DFT results

compound  symmetry  system  theory  remark  result
Mg2SiGeO6  C2/m  -  r2SCAN  -  directionally averaged lattice thermal conductivity κ_L at 300 K 9.339 W m-1 K-1; lattice thermal conductivity (κ_xx + κ_yy + κ_zz)/3 at 300 K with one isotope per element 9.444 W m-1 K-1
L12 PtCo3  -  -  LDA  -  theoretical band gap E_g 0.00 eV
monoclinic W2Mo2Te5Se3  Pm  -  rVV10  -  volume per atom 24.7 Å^3/atom
tetragonal CdSnZn2Te4  I-4  +0.75% axial strain in the [001] direction  r2SCANh  -  theoretical band gap E_g 1.02 eV
trigonal Ru3Sb2  P-3m1  -  PBEsol  -  mean density of states in a window of roughly ±0.2 eV centred on E_F 0.805 states/eV per atom; G_H 58.35 GPa; E_VRH 158.3 GPa; single-crystal elastic constant C11 287.3 GPa; single-crystal elastic constant C12 152.5 GPa; single-crystal elastic constant C13 138.1 GPa
tetragonal Sr2ZnTe2F2  P-4m2  biaxially strained by +3.6% in the (100) plane, cell otherwise fixed  PBEsol  -  elastic strain energy 20.33 meV/atom; mean in-plane normal stress in the tension-positive convention 3.581 GPa
tetragonal Ba4CdTe5  I4/mmm  -  r2SCAN  -  electron effective mass m* 0.32 m_e
rhombohedral Li7TaO6  R3  biaxially strained by -1.2% in the (0001) plane  r2SCAN+rVV10+SOC  -  elastic strain energy 1.621 meV/atom; mean in-plane normal stress in the tension-positive convention -2.433 GPa
Al3NPAs  Imm2  -1% biaxial strain in the (001) plane  r2SCAN  -  elastic strain energy 1.783 meV/atom; mean in-plane normal stress in the tension-positive convention -1.679 GPa
rhombohedral InGa6P5As2  R3m  -  PET-OMat-S (machine-learned potential)  -  volume per atom 22.4 Å^3/atom
orthorhombic Ga2AlP3  C222_1  -  DD-RSH-CAM  -  theoretical lowest direct bandgap 2.343 eV
powellite (CaMoO4)  -  biaxially strained by +1% in the (110) plane, cell otherwise fixed  MACE-MPA-0 (machine-learned potential)  -  elastic strain energy 1.347 meV/atom; mean in-plane normal stress in the tension-positive convention 1.526 GPa
Cd2Be2S3Se  Pmm2  -  r2SCAN  -  volume per atom 20.1 Å^3/atom
hexagonal Mg3AlB8  P6/mmm  -  r2SCAN  -  volume per atom 9.2 Å^3/atom
orthorhombic MoW2N6  C222  pressure: 0.5 GPa  r2SCAN+D3(BJ)  without LO-TO splitting  highest optical phonon frequency at Γ 1203 1/cm
orthorhombic ScAuCu  Cmcm  -  HSE06  -  theoretical band gap E_g 0.00 eV